{"formula": "interstitial C at the coincidence interface of B20 CoSi(001) with Ti(0001)", "case": "one solute atom per 1.15 nm², matched at 6:15 surface cells, rotated by 0°, Ti strained by 3.4% and -0.5%", "xc": "RPBE", "remark": "the same calculation in r2SCAN missed its lab check; an idealized interface, with no sites tried inside the Ti; the partner has distorted; the interface was relaxed in a higher electronic state; a lower, rearranged form isn't counted; the conductor would break within itself first", "Rice-Wang change in the work of separation per solute atom (negative if embrittling) (solute on the Ti fracture surface) [eV]": 0.04}
{"formula": "4H-silicon carbide", "case": "O–P complex (O_C–P_C), 4H polytype, charge +1, C1 symmetry", "xc": "RPBE at r²SCAN's lattice", "mean distance from O to 2 Si neighbours (for the defect's O) [Å]": 1.703}
{"formula": "amorphous gallium zinc oxide with an atomic Ga:Zn ratio of 1:5", "case": "Zn atom (neighbours O at 1.97, 1.98, 1.98 and 2.00 Å; nearest metal Zn at 2.79 Å; 3.03 Å from the defect) at interstitial H (charge 0; as H on metal; nearest metals Zn at 1.7 Å, Zn at 1.7 Å, Ga at 2.9 Å, Zn at 3.0 Å and Zn at 3.1 Å)", "xc": "LAK on r²SCAN geometries", "remark": "a learned potential made the glass; the structure isn't a minimum in HSE06; this form is never the stable one in HSE06", "net s spin on the atom (in its PAW sphere) [electrons]": -0.002, "net p spin on the atom (in its PAW sphere) [electrons]": -0.001, "net d spin on the atom (in its PAW sphere) [electrons]": 0.007}
{"formula": "gas-phase unimolecular decomposition of the RhF5 cation to RhF4 + F⁺", "xc": "ωB97M-V//ωB97X-D3(BJ)", "remark": "not checked against measurements", "dissociation energy at 0 K [eV]": 5.83}
{"formula": "Hf0.5Zr0.5O2 in the antipolar Pbca phase with Si substituting on 6.25% of cation sites and uncompensated V_O on 3.12% of O sites", "case": "stress-free, one quasi-random Hf15Zr15Si2O62 cell", "xc": "HSE06 on r²SCAN+rVV10 geometries", "remark": "not checked against measurements", "calculated band gap (counting any defect levels) [eV]": 2.36}
{"formula": "an isolated pair of neutral P and La atoms", "case": "lowest electronic state found, spin-unrestricted", "xc": "scalar-relativistic r²SCAN", "expectation value of S² (2 Å apart)": 0.00, "expectation value of S² (2.2 Å apart)": 0.00}
{"formula": "α-Al2O3", "sg": "R-3c", "case": "vacancy of O, charge -2, atom: O with 3 Al at 1.74 to 1.83 Å, 2.9 Å from the defect", "xc": "r²SCAN ΔSCF", "remark": "such values missed their lab check", "core-level O 1s binding-energy shift (relative to the perfect crystal) [eV]": -2.20, "initial-state part of the O 1s shift (relative to the perfect crystal) [eV]": -1.98, "final-state (screening) part of the O 1s shift (relative to the perfect crystal) [eV]": -0.22}
{"formula": "bare wurtzite ZnO(10-10)", "case": "ordered monolayer of the phosphonic acid C4H11O3P (R-PO(OH)2 → RPO3H* + H*, R = butyl, H* on a surface anion), 2.39 molecules per nm², 2 per cell", "xc": "rev-vdW-DF2", "remark": "this kind of calculation missed its lab check; such changes were mostly too negative; protons moved, so the layer isn't quite the equation's product", "change in work function on coating (the step in the vacuum level, with no band bending) [eV]": -0.45}
{"formula": "zinc-blende indium phosphide", "case": "interstitial H atom, in its lowest form at each charge", "xc": "DD-r²SCAN", "relaxation volume (charge +1, Fermi level at the valence band top) [Å³]": 13.9, "relaxation volume (charge +1, Fermi level at the conduction band bottom) [Å³]": 27.9, "slope of the formation energy with tensile biaxial strain in the (001) plane (charge +1, Fermi level at the valence band top) [meV/%]": -56, "slope of the formation energy with tensile strain under uniaxial stress along [110] (charge +1, Fermi level at the valence band top, minimum over orientations) [meV/%]": -38, "slope of the formation energy with tensile strain under uniaxial stress along [110] (charge +1, Fermi level at the valence band top, maximum over orientations) [meV/%]": -18}
{"formula": "dysprosium oxide (Dy2O3)", "sg": "Ia-3", "case": "C substitutional on O", "xc": "DD-RSH-CAM", "distance from the C atom to its nearest neighbour, Dy (charge 0) [Å]": 2.33, "displacement of the C atom from the lattice site (charge 0) [Å]": 0.17, "distance from the C atom to its nearest neighbour, Dy (charge -2) [Å]": 2.22, "displacement of the C atom from the lattice site (charge -2) [Å]": 0.12}
{"formula": "reaction MoO2(acac)2(g) + 2 O2(g) → Mo(s) + 10 CO(g) + 7 H2(g)", "case": "acac: acetylacetonate", "xc": "optB88-vdW//rev-vdW-DF2", "remark": "this method missed its lab check, putting depositions too far uphill", "electronic reaction energy [eV]": 7.14, "reaction free energy with each gas at 1 bar (200 °C) [eV]": -4.39, "reaction free energy with each gas at 1 bar (300 °C) [eV]": -6.38, "reaction free energy with each gas at 1 bar (400 °C) [eV]": -8.38}
{"formula": "the reaction CH3CCH* → CH2CCH* + H* on Ru/Si-terminated CsCl-type RuSi(110)", "xc": "RPBE//rev-vdW-DF2", "activation barrier from the adsorbed reactant [eV]": 0.92, "energy of the transition state relative to the gas-phase reactant [eV]": 0.08}
{"formula": "trimethyl(pyrrolidino)silane adsorbed on Si(100)-(2×1), with one Cl on each dimer atom", "case": "coverage 0.85 per nm², intact", "xc": "ωB97M-V//r²SCAN+rVV10", "remark": "not checked against measurements", "adsorption energy (negative if bound) [eV]": -0.58}
{"formula": "copper dialuminide (CuAl2)", "sg": "I4/mcm", "case": "I bound to the Al vacancy", "xc": "PBEsol on rescaled r²SCAN geometries", "remark": "not checked against measurements; the small cell strains the interstitial, raising its energy", "log10 of the vacancies per host atom needed to trap half of the I (100 °C)": -45.9, "log10 of the vacancies per host atom needed to trap half of the I (400 °C)": -25.3, "log10 of the vacancies per host atom needed to trap half of the I (800 °C)": -15.8}
{"formula": "gas-phase reaction GeMe2Cl2 → GeMe2Cl + Cl", "xc": "a collision-limit estimate on ωB97M(2)//PBE0-D3(BJ)", "remark": "not checked against measurements", "log10 of an upper bound on the high-pressure rate constant in s⁻¹ (200 °C)": -29.0, "log10 of an upper bound on the high-pressure rate constant in s⁻¹ (300 °C)": -20.9, "log10 of an upper bound on the high-pressure rate constant in s⁻¹ (400 °C)": -15.2}
{"formula": "one Rh atom incorporated in the a-SiC:H network with 42% H", "case": "charge 0, mean over cells' lowest sites", "xc": "DD-PBE0 on r²SCAN geometries", "remark": "not checked against measurements; the glass is a bond-switching model; charge or spin leaves the guest in some cells", "solution energy (against a free Rh atom) [eV]": -3.88}
{"formula": "disilicon dinitride oxide (Si2N2O)", "sg": "Cmc21", "case": "vacancy on the Si sublattice, charge -1, spin 1/2, about C1 symmetry, nucleus: Si with 1 O at 1.63 Å and 3 N at 1.71 to 1.74 Å, 1.71 Å from the atom with the most spin, the lower in isotropic coupling's size of 2 such", "xc": "r²SCAN on HSE06 geometries", "remark": "this charge is never the stable one; the isotropic part lacks core polarization", "isotropic ²⁹Si hyperfine coupling a [MHz]": 32.5, "axial ²⁹Si hyperfine coupling b (A∥ = a + 2b) [MHz]": -1.17}
{"formula": "monoclinic hafnium oxide", "sg": "P21/c", "case": "Mn substitutional on Hf", "xc": "r²SCAN with HSE06 band edges", "remark": "such peaks were too low in GaN; this method missed its lab check on levels", "emission peak if radiative (hole capture at charge -2) [eV]": 1.92}
{"formula": "bare Cu(111) slab", "case": "reaction Ru(EtCp)2 → Ru(EtCp)* + EtCp* (Ru(EtCp)2 = bis(ethylcyclopentadienyl)ruthenium) at a full inhibitor layer of butylamine (bound by BuNH2 → C4H10N* + ½ H2; 6.1 per nm²), 1.48 nm² cell", "xc": "rev-vdW-DF2//r²SCAN+rVV10", "remark": "not checked against measurements; a surface atom is drawn up, over an unknown barrier; from a constrained structure, not a true saddle; its electronic state is in doubt", "transition-state energy (relative to the separated reactants) [eV]": 4.04, "activation barrier (from the adsorbed state) [eV]": 4.40, "shift of the transition-state energy by the inhibitor (inhibited less uninhibited surface, each at its best site) [eV]": 3.94}
{"formula": "P21/c monoclinic phase of ZrO2 with Sc dopants at 6.25% of cation sites and charge-neutralizing O vacancies at 1.56% of sites", "case": "clamped to the polar phase's (001) plane at -3% biaxial strain, in its own lowest orientation, one quasi-random Zr30Sc2O63 cell", "xc": "r²SCAN+rVV10", "remark": "not checked against measurements", "shortest edge of the pseudocubic cell [Å]": 4.908, "middle edge of the pseudocubic cell [Å]": 5.102, "longest edge of the pseudocubic cell [Å]": 5.413}
{"formula": "beta-Ga2O3", "sg": "C2/m", "case": "Ti on Ga's site next to a vacancy of Ga, charge 0, spin 1, on the Ga site with 4 O at a mean 1.84 Å and the Ga site with 4 O at a mean 1.84 Å, about C2h symmetry, nucleus: Ga with 6 O at 1.92 to 2.08 Å, 1.98 Å from the atom with the most spin, mean of 4 alike", "xc": "DD-PBE0 on HSE06 geometries", "quadrupole coupling eQVzz/h of ⁶⁹Ga [MHz]": 12.0, "net spin on the atom (in its Voronoi cell) [electrons]": -0.006}
{"formula": "the gas-phase reaction AlMe(NMe2)2 → AlMe(NMe2) + NMe2", "xc": "ωB97M(2)//PBE0-D3(BJ)", "remark": "not checked against measurements", "bond dissociation enthalpy at 298 K [kJ/mol]": 387.2}
{"formula": "gaseous C2F4", "case": "name: tetrafluoroethylene", "xc": "ωB97M-V//ωB97X-D3(BJ)", "remark": "the ion is at best metastable", "adiabatic electron affinity [eV]": -0.03}
{"formula": "CH3NH2(ads) → CH3NH(ads) + H(ads) on Si-terminated RhSi(011) (MnP type, axes b < a < c)", "xc": "harmonic transition-state theory on RPBE//rev-vdW-DF2", "log10 of the forward rate constant in s⁻¹ (200 °C)": 5.7, "log10 of the forward rate constant in s⁻¹ (300 °C)": 7.0, "log10 of the forward rate constant in s⁻¹ (400 °C)": 7.9, "log10 of the backward rate constant in s⁻¹ (300 °C, per site at unit coverages)": 5.3, "log10 of the reaction probability per collision from the gas (300 °C)": -3.3}
{"formula": "zinc-blende SiGe", "case": "B–vacancy complex (B_Ge–V_Si), an ordered alloy, charge -1, spin 1, about C3v symmetry", "xc": "PBEsol on HSE06 geometries", "remark": "the ground state is unsure", "net spin on all the B atoms [electrons]": 0.01, "net spin on all the Ge atoms [electrons]": 1.22, "net spin on all the Si atoms [electrons]": 0.77}
{"formula": "NiAs-type nickel bismuthide", "case": "(10-11) top surface, current along [-12-10], single crystal with fully diffuse surfaces", "xc": "r²SCAN + a Boltzmann size-effect model", "remark": "not checked against measurements; its bulk resistivity comes from a calculation that missed its lab check", "thin-film resistivity at 295 K (5 nm thick) [μΩ cm]": 18.4, "thin-film resistivity at 295 K (10 nm thick) [μΩ cm]": 13.8, "thin-film resistivity at 295 K (20 nm thick) [μΩ cm]": 11.5}
{"formula": "SiHN(CH3)2 on Si-terminated NbSi2(10-12)", "xc": "optB88-vdW//rev-vdW-DF2", "remark": "the same calculation in rev-vdW-DF2 missed its lab check", "formation energy (against CH4(g), NH3(g), SiH4(g) and H2(g)) [eV]": 0.30}
{"formula": "Si at Hf's lattice site in an m-HfO2(010) stack between TiN(001) electrodes, excess O 7.5 nm⁻²", "case": "3.4 Å from the electrode's outer plane at interface 1, in the monoclinic HfO2, at a site bonded to 7 O, 9.4×10¹³ per cm²", "xc": "LAK", "remark": "one site in one model; the defect moves or rebonds away from this site", "number of Bader electrons that the electrode gains from the defect": 0.01, "Bader charge of the Si atom [e]": 3.34}
{"formula": "SiMe3(NHSiMe3) adsorbed on bare monoclinic WO3(001)", "case": "coverage 0.92 per nm², intact", "xc": "r²SCAN+rVV10", "remark": "the gap nearly closes, so it's sensitive to the cell and method; at best metastable, as a reacted form is lower in r2SCAN+rVV10", "shortest bond from adsorbate H to surface W [Å]": 2.60, "shortest hydrogen bond (N-H···O, from the adsorbate's H to the acceptor) [Å]": 2.26, "largest change in Si-C bond length on adsorption [Å]": 0.020}
{"formula": "interstitial C in the subsurface of Al/Rh-terminated RhAl(110)", "case": "1.3 C atoms/nm², most stable site up to 2.15 Å deep", "xc": "rev-vdW-DF2", "largest displacement of a host atom [Å]": 0.83, "strain energy of the host lattice [eV]": 1.15}
{"formula": "displacement of one H2O from aqueous [In(H2O)6]³⁺ by C4H4O4²⁻ to form [In(C4H5O4)(OH)(H2O)4]⁺", "case": "ligand, in any protonation state: succinate", "xc": "r²SCAN-D4/SMD//B3LYP-D4 with no outer waters", "remark": "the same calculation in ωB97M-V/SMD missed its lab check; the method's mean absolute error on like measurements is 8.8 log units", "log10 of the binding constant at 25 °C": 21.6}
{"formula": "gaseous RuOCl4", "case": "name: tetrachlorooxoruthenium", "xc": "ωB97M-V//ωB97X-D3(BJ)", "Ru 4d share of the extra electron's orbital in the relaxed anion [%]": 49, "O 2p share of the extra electron's orbital in the relaxed anion [%]": 32, "Cl 3p share of the extra electron's orbital in the relaxed anion [%]": 18, "root-mean-square radius of the extra electron's orbital in the relaxed anion [Å]": 1.6}